First-principles data

Q: What does r²SCAN on r²SCAN+rVV10 geometries give for one H2 molecule in glassy GeSe (most favorable site in one cell, center to nearest glass atom 2.36 Å before insertion, shortest contact after insertion 2.84 Å for H–Se) (remark: not checked against measurements; a learned potential made the glass; bonds of the glass change)?
A: The ΔE$_{sol}$ (free gas → dissolved state, negative if exothermic) is 0.25 eV.

Task: estimate the DFT (r2SCAN) result for Be$_{W}$ in W$_{2}$C (tungsten semicarbide) (space group No. 162) (rich limits from the elemental reference phases or the onset of spontaneous vacancy formation, neglecting secondary compound phases) (remark: not checked against measurements).
Answer: heat of solution of bulk beryllium at the W-rich limit 0.71 eV and heat of solution of bulk beryllium at the C-rich limit 0.66 eV